[DD-r2SCAN] monoclinic HfO2 (P21/c), Au on Hf's site, net spin 1 μB at charge 0 and 0 μB at charge -1 (remark: one charge is never the lowest (negative U); such values missed their lab check): ΔE_rel at q = 0, initial geometry q = -1 = 1.31 eV, SHR in charge state 0, from the geometry of charge state -1 = 41, effective vibrational energy ħΩ of the charge 0 state along the 0/-1 configuration coordinate = 27 meV, ΔE_rel at q = -1, initial geometry q = 0 = 1.49 eV, SHR in charge state -1, from the geometry of charge state 0 = 44, effective vibrational energy ħΩ of the charge -1 state along the 0/-1 configuration coordinate = 30 meV
[transition-state theory on optB88-vdW//r2SCAN+rVV10] bare copper(111), reaction SiH3(NSi2H6) → SiH2(NSi2H6)* + H*, 0.88 nm² surface unit cell, gas-phase pressure of 10 Pa (remark: r2SCAN+rVV10 missed its lab check on sticking probabilities): activation energy for reaction out of the adsorbed state from the Arrhenius equation at 250 °C = 0.04 eV, decadic logarithm of the rate coefficient in s⁻¹ for reaction out of the adsorbed state at 250 °C = 12.6, log10 of the rate constant of the reverse reaction in s⁻¹ at 250 °C = 7.8, log10 γ (γ = reaction probability per collision) at 250 °C = -3.2
[transition-state theory on rev-vdW-DF2//r2SCAN+rVV10] Cu2O(100) with 5.6 bridging OH per nm² (a model of copper's native oxide), reaction [C4H9S]* + Ru(EtCp)2 → EtCp* + [C4H9S]Ru(EtCp) (Ru(EtCp)2 = bis(ethylcyclopentadienyl)ruthenium) at a full inhibitor layer of butanethiol (bound by BuSH + OH* → C4H9S* + H2O; 5.6 per nm²), 1.43 nm² cell, gas at 10 Pa (remark: not checked against measurements; a surface atom is drawn up, over an unknown barrier; an inhibitor lifts off the surface, over an unknown barrier; crowded by its periodic images; from a constrained structure, not a true saddle; with estimated vibrations): activation energy for reaction out of the adsorbed state from the Arrhenius equation at 250 °C = 6.06 eV, decadic logarithm of the rate coefficient in s⁻¹ for reaction out of the adsorbed state at 250 °C = -44.3
[r²SCAN] beta-Ga2O3 (C2/m, No. 12), interstitial N (N_i), spin magnetic moments of 2 and 1 μB in charge states +1 and 0, respectively, metastable in charge state +1: ΔQ in the one-dimensional configuration coordinate diagram (+1/0) = 2.41 amu^½ Å, maximum displacement of any atom between the q = +1 and q = 0 geometries = 0.20 angstrom
[r2SCAN (VASP)] Ge (Fd-3m, No. 227), substitutional In solute on the Ge site at a coherent (111) twin boundary, defect charge -1, its bulk site taken as zero (remark: not checked against measurements): site energy at 1.2 Å from the fault center (hexagonal stacking) = -0.025 eV, site energy at 2.1 Å from the fault center (cubic stacking) = 0.000 eV, site energy at 4.5 Å from the fault center (cubic stacking) = 0.003 eV, site energy at 5.3 Å from the fault center (cubic stacking) = 0.003 eV
[r²SCAN] cubic In2O3, Na atom occupying an In lattice site (Na_In), In position of site symmetry C2, charge state 0: off-center displacement of Na = 0.23 angstrom
[r2SCAN + transition-state theory] O-vacancy defect in a-In-Ga-Zn-O of metal composition In:Ga:Zn = 3:1:1 (atomic), mean across samples (remark: a learned potential made the glass; not checked against measurements): log10 diffusion coefficient (cm²/s) of the defect with charge +2 at T = 100 °C = -18.5, log10 diffusion coefficient (cm²/s) of the defect with charge +2 at T = 200 °C = -15.0, log10 diffusion coefficient (cm²/s) of the defect with charge +2 at T = 300 °C = -12.7, log10 diffusion coefficient (cm²/s) of the defect with charge +2 at T = 400 °C = -11.1
[r2SCAN+rVV10//rev-vdW-DF2] CHCOH* on Ir(211) (remark: the same calculation in rev-vdW-DF2 missed its lab check on binding energies): harmonic Gibbs free energy of adsorption at 10 Pa and 200 °C = -3.11 eV, harmonic Gibbs free energy of adsorption at 10 Pa and 300 °C = -2.82 eV, harmonic Gibbs free energy of adsorption at 10 Pa and 400 °C = -2.54 eV
[LAK on r2SCAN geometries] amorphous indium gallium zinc oxide with an atomic ratio of In:Ga:Zn = 1:4:1, O atom (neighbours Zn at 1.97 Å (which has 4 O), Zn at 2.00 Å (5 O), Ga at 2.03 Å (5 O), In at 2.35 Å (4 O); 3.25 Å from the defect) at an O vacancy holding one H (charge 0; as H on metal; the missing O was bonded to 1 In, 1 Ga and 1 Zn; nearest metals Ga at 1.7 Å, In at 1.8 Å, Zn at 2.1 Å, Ga at 3.5 Å and Zn at 3.6 Å) (remark: not checked against measurements; a learned potential made the glass; it may ionize in a larger cell; this form is never the stable one in HSE06): ¹⁷O Fermi contact term = -63.4 MHz, principal ¹⁷O HFCC (smallest in magnitude) = -54.2 MHz, principal ¹⁷O hyperfine coupling constant of intermediate magnitude = -54.4 MHz, ¹⁷O hyperfine principal value (largest in magnitude) = -81.4 MHz
[transition-state theory on optB88-vdW//r2SCAN+rVV10] bare Pt(111), aniline adsorbed, 1.07 nm² cell (remark: not checked against measurements; its electronic state is in doubt): kB T² d ln k_des/dT for molecular desorption at 250 °C = 1.95 eV, log10[k_des,mol (s⁻¹)] at 150 °C = -3.5, log10[k_des,mol (s⁻¹)] at 250 °C = 0.9, log10[k_des,mol (s⁻¹)] at 350 °C = 3.9, log10[k_des,mol (s⁻¹)] at 450 °C = 6.1
[rev-vdW-DF2 with HSE06 band edges] tetragonal BaTiO3, Ta atom occupying a Ba lattice site (Ta_Ba), atoms exchanged with reservoirs of the pure elements (remark: the perfect host is probably unstable at 0 K; not checked against measurements): midgap formation energy = 0.45 eV, favored charge state for the Fermi level at the gap center = 3 e
[HSE06 on r2SCAN geometries] InGaZnO4 (amorphous, quench rate = 270 K/ps), O atom (bonded to 3 In and 1 Zn; 3.60 Å from the defect) at interstitial H (charge -1; as a hydroxyl; nearest metals In at 2.6 Å, In at 2.7 Å, Ga at 2.8 Å, In at 2.8 Å and In at 3.0 Å) (remark: such values missed their lab check; a learned potential made the glass; metals trap two of the electrons, and in HSE06 such forms are almost never as stable as charge +1; includes a lasting rearrangement of the glass): ¹⁷O quadrupole coupling constant (C_Q) = 1.92 MHz
[LAK with a full core hole on r2SCAN geometries] a-InGaO (In:Ga = 3:1), O atom (neighbours In at 2.09 Å (which has 6 O), In at 2.13 Å (5 O), In at 2.13 Å (5 O)), defect-free, quenched sample 1, rearranged to a lower-energy structure, broadened by 1 eV, energy axis aligned to the experimental ZnO peak (remark: not checked against measurements; a learned potential made the glass): O K-edge absorption intensity at the top of peak 1 of 3 (as a cross section) = 0.87 Mb, O K-edge XANES peak height (absolute cross section, 2nd of 3 peaks) = 0.81 Mb, O K-edge XANES peak cross-section (peak 3 of 3) = 0.41 Mb
[ωB97M(2) with measured sublimation enthalpies and rev-vdW-DF2's formation energy of the solid] the reaction TiCl4(g) + 8 SiHCl3(g) → TiSi2(s) + 4 SiCl4(g) + 2 SiCl2(g) + 8 HCl(g) (remark: the same calculation in ωB97M-V missed its lab check): heat of reaction at 298 K (ΔH) = 8.53 eV
[binary-encounter-Bethe (BEB) theory on Hartree-Fock orbitals with an ωB97M-V threshold] gaseous AlMe3(NCMe), name: (acetonitrile)trimethylaluminium (remark: not checked against measurements): ionization rate constant Kiz for Maxwellian electrons at Te = 2 eV = 7.5e-16 m³/s, ionization rate constant Kiz for Maxwellian electrons at Te = 3 eV = 5.1e-15 m³/s, ionization rate constant Kiz for Maxwellian electrons at Te = 5 eV = 2.9e-14 m³/s, ionization rate constant Kiz for Maxwellian electrons at Te = 10 eV = 1.4e-13 m³/s
[BEEF-vdW on rescaled rev-vdW-DF2 geometries] Cu_W in the outermost atomic layer of W(110) (remark: the same calculation in rev-vdW-DF2 missed its lab check on pure metals): Cu_W defect formation energy with chemical potentials from solid Cu and solid W = 0.34 eV, energy change on moving the impurity to this site from an equivalent site 4.4 Å below the surface = -1.17 eV
[r2SCAN on r2SCAN+rVV10 geometries] pristine MgO(100), C atom (bonded to 3 H and C; one of 2 alike) of intact adsorbed ZnEt2, surface concentration Γ = 0.71 nm⁻²: Bader charge on C in the ground state = 0.04 e, net Bader charge of the core-ionized carbon atom, core-hole charge included = -1.07 e, Bader electron gain ΔN of the adsorbate in response to core ionization (overestimates the transferred charge) = 0.11
[PBEsol] zinc-blende InP (F-43m), Ti on In's site next to a vacancy of In, in the lowest form on its migration path (remark: the same calculation in r2SCAN missed its lab check): lowest eigenvalue of the elastic dipole tensor in charge state -2, with the Fermi level at the VBM (positive for lattice expansion) = -13.8 eV, intermediate principal component of the defect elastic dipole in charge state -2, Fermi energy at the valence-band maximum, positive for a defect that expands the host = -13.0 eV, largest eigenvalue of the defect force-dipole tensor at charge -2, with the Fermi level at the valence band edge (positive when the defect expands the lattice) = -12.8 eV
[transition-state theory on HSE06-D3(BJ)//r2SCAN+rVV10] a-Ta2O5 with an OH site density of 4.7 sites/nm², reaction Ru(C6H6)(chd) → Ru(C6H6)* + chd (Ru(C6H6)(chd) = (benzene)(1,3-cyclohexadiene)ruthenium), 1.27 nm² surface unit cell, gas-phase pressure of 10 Pa (remark: r2SCAN+rVV10 missed its lab check on sticking probabilities; a lower path may exist; one patch of a glass that a learned potential made; the saddle may be that of another motion; the slab has a lower form; with estimated vibrations): log10(net TOF / s⁻¹) at 150 °C, without competing reactions = -15.9, log10(net TOF / s⁻¹) at 250 °C, without competing reactions = -11.4, log10(net TOF / s⁻¹) at 350 °C, without competing reactions = -9.7, log10(net TOF / s⁻¹) at 450 °C, without competing reactions = -8.6
[r²SCAN] β-Ga2O3 (C2/m) with Ge on 8.33% of the Ga sites (3.2×10²¹ cm⁻³), periodic array of neutral dopants, site beside 4 O, at the undoped r2SCAN lattice, site symmetry m (remark: not checked against measurements; another form is close in energy, and other methods may prefer it): average first-shell distance around germanium = 1.817 angstrom, shortest bond length around Ge = 1.806 angstrom, longest bond distance from Ge to its first coordination shell = 1.845 angstrom, off-centre displacement of germanium = 0.05 angstrom, mean bond distance between the atom to be replaced and its first neighbours in the perfect host crystal = 1.847 angstrom, mean stress-free linear lattice strain = 0.509 %
[r²SCAN] zinc blende GaN co-doped with 16.7% Mg and 16.7% Hf on the cation sites, fully relaxed, single Ga32Mg8Hf8N48 SQS (remark: not checked against measurements): lattice parameter a = 4.607 angstrom
[transition-state theory on optB88-vdW//r2SCAN+rVV10] pristine TiN(100), tricarbonyl(1,3-cyclohexadiene)ruthenium adsorbed on a full inhibitor layer of acetylacetone (enol) (bound by Hacac → C5H7O2* + ½ H2; 3.4 per nm²), in-plane cell area 1.78 nm² (remark: not checked against measurements; its electronic state is in doubt; with estimated vibrations): log10[k_des,mol (s⁻¹)] at 150 °C = 11.3, log10[k_des,mol (s⁻¹)] at 250 °C = 12.6
[PBE0-D3(BJ) on r2SCAN+rVV10 geometries] Si36F8O68 model of FSG (SiOF) containing 7 atom % F, reaction Si-F + HCl → Si-Cl + HF of one molecule with one Si-F bond, one site selected for low final-state energy, d(Si–F) = 1.58 Å, attacked Si with 1 F and 3 O neighbors, leaving F with 1 Si (remark: not checked against measurements; the glass is a bond-switching model): relative energy ΔE of the reactant complex (free gas + empty glass = 0) = -0.39 eV
[r²SCAN] Ta_Rh at the Σ5 (310)[001] STGB of CsCl-type RhAl, 0.84 nm² per solute atom (remark: not checked against measurements): effect of solute on work of separation, per solute atom, Rice-Wang (positive = cohesion-enhancing, negative = embrittling), without solute rearrangement to other surface sites = 0.81 eV, Δ(2γ_int), solute left at its as-cleaved site = 0.15 J m⁻², solute segregation energy to the free surface of RhAl, substitutional bulk reference, no migration to another surface site after cleavage (negative favours segregation) = -1.18 eV
[r2SCAN+rVV10//rev-vdW-DF2] the sublimation 1/2 Ga2(OSiMe3)2Cl4(s) → GaC3Cl2H9OSi(g), molecular crystal, space group P21/c, 2 formula units per primitive cell, hypothetical packing copied from the Al analogue (remark: the same calculation in rev-vdW-DF2 missed its lab check on differences between like compounds): electronic sublimation energy (no vibrational corrections) = 175.9 kJ mol⁻¹, latent heat of sublimation at 298 K = 170.7 kJ mol⁻¹
[CCSD(T)//ωB97X-D3(BJ)] gaseous W(C6H6), name: (benzene)tungsten (remark: not checked against measurements; a ground state's spin is unsure): IE_v = 6.02 eV, adiabatic ionization energy = 6.04 eV, electron affinity (vertical) = 0.99 eV, adiabatic electron affinity EA_ad = 1.04 eV, vertical detachment energy (VDE) of the anion = 1.01 eV
[rev-vdW-DF2//r2SCAN+rVV10] H-covered Si(001)-2×1, reaction Cl(g) + H* → HCl(g) (abstraction by a radical) at a surface Si atom, 2.36 nm² cell (remark: not checked against measurements; the path is probably at a poor site): reaction energy from separated reactants to separated products = -1.13 eV, energy of reaction from isolated reactants to adsorbed products, before any product desorbs = -1.36 eV, E_des of the gaseous product = 0.24 eV
[transition-state theory on HSE06-D3(BJ)//r2SCAN+rVV10] amorphous SiO2 with 4.1 OH per nm², reaction O-H* + Ru(EtCp)(dmpd) → O-Ru(dmpd)* + EtCpH (Ru(EtCp)(dmpd) = (2,4-dimethylpentadienyl)(ethylcyclopentadienyl)ruthenium), 1.45 nm² cell, gas at 10 Pa (remark: r2SCAN+rVV10 missed its lab check on sticking probabilities; an approximate top, which may be no true saddle; one patch of a glass that a learned potential made; the saddle may be that of another motion; the slab has a lower form; with estimated vibrations): log10(net TOF / s⁻¹) at 150 °C, without competing reactions = -11.3, log10(net TOF / s⁻¹) at 250 °C, without competing reactions = -8.0, log10(net TOF / s⁻¹) at 350 °C, without competing reactions = -6.1, log10(net TOF / s⁻¹) at 450 °C, without competing reactions = -4.9
[HSE06-D3(BJ)//r2SCAN+rVV10] β-Si3N4(0001) with 6.0 surface NH2 and 6.0 surface NH species per square nanometre, reaction N-H* + Ti(OiPr)4 → N-Ti(OiPr)3* + iPrOH (first ligand exchange), in-plane supercell area 1.50 nm² (remark: r2SCAN+rVV10 missed its lab check on barriers): activation energy from the adsorbed state = 0.78 eV, transition-state energy relative to the separated reactants = -0.29 eV, barrier for the back reaction of the adsorbed products = 0.27 eV, overall barrier height, largest energy difference between any state and a later, higher one, counting desorption = 0.92 eV
[LC-ωPBE-D3(BJ)/SMD//B3LYP-D4] H3O⁺-mediated hydrolysis of the Si–N bond of the SiO_xN_y model cluster Si(OSiH3)2(OH)-NHSiH3 in water, 1 M etchant, 3 more waters treated explicitly, associative channel (remark: this method missed its lab check; ωB97M-V's Si-N barriers are far below those from measured etch rates): effective activation Gibbs energy at 25 °C (maximum rise above the lowest preceding minimum, reactants included) = 52.3 kJ mol⁻¹, log10 of the per-bond transition state theory rate in s⁻¹ at 25 °C in 1 M etchant = 3.6
[r²SCAN] interfacial S in the Ir(111)/Ti-TiN(111) coincidence interface (Ti-terminated TiN), 1.02 nm² of interface per solute atom, surface cell ratio 16:13, relative rotation 13.9°, residual TiN strain 0.8% / 0.8% (remark: not checked against measurements; an idealized interface, with no sites tried inside the TiN): min E_seg vs. substitutional solute in bulk Ir (E_seg < 0: segregation favored) = -1.01 eV
[r2SCAN+rVV10] 4H-SiC (11-20) surface with all dangling bonds capped by H, reaction H* → H(g) (desorption of a radical) at a surface Si atom, in-plane supercell area 1.07 nm²: length of the Si-H bond before it breaks = 1.49 Å